Computed values

thortveitite (O7Sc2Si2), Te_Sc defect, 1 in every 8 substituted by HSE06 hybrid DFT => lattice constant a 6.614 Å, lattice constant b 8.560 Å, lattice constant c 4.658 Å, mean distance from the doped site to its 6 nearest neighbours 2.374 Å, change in volume per atom 1.648 %
AuIr2Si2 (No. 139), (101) slab, 10.4-Å-thick slab by HSE06 hybrid DFT => work function 4.60 eV
4Hb-S2Ta, Na_Ta defect (site 2 of 2), 1 in every 12 substituted by r2SCAN+D3(BJ) => substitution energy 3.28 eV
NbRu5Al4 (P4/mmm), (101) surface, 8.9 Å film by r2SCAN+D3(BJ)-ATM => density of states within about 0.2 eV of the Fermi level 0.563 states/eV per atom
LaInO3 (P63/mmc) by HSE06 hybrid DFT => calculated widest gap near the Fermi level 3.676 eV, calculated gap between filled and empty levels 3.676 eV
Ti6SnSb2 (P-62m), (10-10) surface, 6.2 Å film by DFT (PBEsol) => work function 4.09 eV
Ni8Sb (I4/mmm) by PET-OMat-S (machine-learned potential) => volume 11.7 Å³/atom
CuSn2 (Fm-3m), (111) surface, 18.5 Å film by HSEsol (remark: doubtful: it includes the strain energy of another functional's geometry) => surface energy 0.61 J/m2
PdZn5 (No. 65), (010) slab, 17.3-Å-thick slab by DFT (PBEsol) => work function 4.56 eV
BiIO4 (Pca21) by r2SCAN+rVV10 => energy of formation -0.93 eV/atom
Al2IrMg4Pt (No. 187), Pd_Pt defect, 1 in every 4 substituted by HSE12 => density of states within about 0.4 eV of the Fermi level 0.378 states/eV per atom
scheelite-type BaMoO4 (No. 88), Ge_O defect, 1 in every 16 substituted by HSE06 hybrid DFT => lattice constant c 13.75 Å, mean distance from the doped site to its nearest neighbour 2.016 Å, change in volume per atom 7.005 %
Sr2YSbO6 (P21/c), (010) surface, 11.7 Å film by r2SCAN+SOC => ionization energy 5.87 eV
Br6Li2Ru (No. 162) by r2SCAN+D3(BJ)-ATM (remark: doubtful: the run may have ended in a false, metastable or unconverged electronic or spin state) => density of states within about 0.2 eV of the Fermi level 0.482 states/eV per atom
BaPdSi2Sn (No. 107), Pd_Si× defect, 25 atoms per supercell by TM => density of states within about 0.4 eV of the Fermi level 0.385 states/eV per atom
AgAuCl4 (C2/c), sheet, 1 layer by HISS+SOC => ionization energy 8.40 eV
WC-type CMo by vdW-DF3-opt1 => density of states within about 0.4 eV of the Fermi level 0.236 states/eV per atom
IrO8Ti2W (No. 35), V_O× defect (site 4 of 4), 24-atom cell, μ_i = μ_i(pure element) by r2SCAN meta-GGA => defect formation energy 4.54 eV
Ge2Si3 (No. 119), Si_i× defect, in the germanium-rich limit, using a cell of 30 atoms by AM05 (remark: doubtful: it includes the strain energy of another functional's geometry) => defect formation energy 3.07 eV
Al2CaMg2N4 (No. 8), V_Mg× defect (3-fold site), 27-atom cell, μ_i = μ_i(pure element) by HSE06 hybrid DFT (remark: doubtful: it includes the strain energy of another functional's geometry) => defect formation energy 5.60 eV
AuGeP2 (No. 122), (110) slab, 7.8-Å-thick slab by optB88-vdW => ionization energy 5.34 eV
Cu4LaPt (No. 216), V_La× defect, 24 atoms per supercell by r2SCAN meta-GGA => density of states within about 0.4 eV of the Fermi level 0.385 states/eV per atom
MnTe8Ti (No. 89) by r2SCAN meta-GGA (remark: doubtful) => volume 31.1 Å³/atom
M'-GdO4Ta, W_Gd defect, 1 in every 4 substituted by HSE03 => calculated widest gap near the Fermi level 3.367 eV, calculated gap between filled and empty levels 1.753 eV, net spin moment of the cell 24 μB, largest spin moment on one atom 6.925 μB